Simulation summary

[a collision-limit estimate on PBE0-D3(BJ) with Lindemann falloff] gas-phase reaction MoCp(CO)2(NO) → MoCp(CO)2 + NO (remark: not checked against measurements; a ground state's spin is unsure): log10(k_max / s⁻¹) at 300 °C in 100 Pa N2, with k_max an upper bound on the rate constant = -11.8
[r²SCAN] Ba-doped tetragonal (P42/nmc) HfO2 with Ba on 6.25% of cation sites and compensating vacancies on 3.12% of O sites, zero pressure, one Hf30Ba2O62 SQS (remark: not checked against measurements; the tetragonal cell is distorted, and is tetragonal only on average): average high-frequency dielectric constant ε∞ = 4.64
[r2SCAN+rVV10//rev-vdW-DF2] the reaction CCHCHCHCHC* + O* → CCHCHCHCC* + OH* on Ir(111) (remark: not checked against measurements): reaction energy with each species adsorbed separately = 0.84 eV
[r2SCAN-D4//ωB97X-D3(BJ)] the gas-phase dissociation LuBr3 → LuBr2 + Br (remark: not checked against measurements): D_0 = 4.62 eV
[r2SCAN+rVV10] gaseous N,N'-diisopropyl-N'',N''-dimethylguanidine (Hguan), N atom (bonded to 2 C), isolated-molecule calculation: shortest N-C bond distance = 1.28 Å, largest bond length d(N–C) = 1.45 Å
[rev-vdW-DF2 on r2SCAN+rVV10 geometries] glassy Al2O3, one H2 molecule, site of lowest insertion energy in one supercell, nearest atom of the unperturbed glass 2.08 Å from its center, tightest contact H–O 2.00 Å (remark: not checked against measurements; a learned potential made the glass): solution energy (relative to the free gas, negative if bound) = 0.26 eV
[r2SCAN+rVV10] slab model of the orthorhombic Pca21 Hf0.5Zr0.5O2 (111) surface (free-standing, 5 cation layers), clean slab, biaxial strain of +1.5%, polar axis along c, alternating Hf/Zr layers (remark: not checked against measurements): layer-resolved ECoN, cation layer 1 from the positive (P+) polar surface = 5.5, layer-resolved ECoN, cation layer 2 from the positive (P+) polar surface = 6.6, layer-resolved ECoN, cation layer 3 from the positive (P+) polar surface = 6.5, layer-resolved ECoN, cation layer 4 from the positive (P+) polar surface = 6.6, layer-resolved ECoN, cation layer 5 from the positive (P+) polar surface = 5.6
[r2SCAN+rVV10] hexagonal wurtzite AlN having Mg on 18.8% of its cation sites and compensating vacancies on 6.25% of its N sites, zero pressure, one Al39Mg9N45 SQS: mass density = 3.013 g/cm^3, effective polar phonon frequency perpendicular to the c axis = 634 cm⁻¹, ω_eff,∥ of the polar phonons (∥ c) = 553 cm⁻¹